Computed values

Ca2Mg2AsS2Cl in Imm2 by DFT-PBEsol => lowest zone-centre optic mode frequency (negative when imaginary) -52.07 cm-1, mean electronic dielectric constant ε_∞ 6.182, polarization-averaged long-wavelength refractive index 2.486
tetragonal BaO2 in I4/mmm, -3% biaxial strain in the (110) plane by DFT-PBEsol => lowest zone-centre optic mode frequency (negative when imaginary) 124.8 cm-1
tetragonal BaNi2P2 in I4/mmm, under biaxial strain of +2.4% in the (001) plane by DFT-r2SCAN => lowest zone-centre optic mode frequency (negative when imaginary) 60.40 cm-1
monoclinic Al3CaGe in Cm by DFT-PBEsol => lowest zone-centre optic mode frequency (negative when imaginary) 75.99 cm-1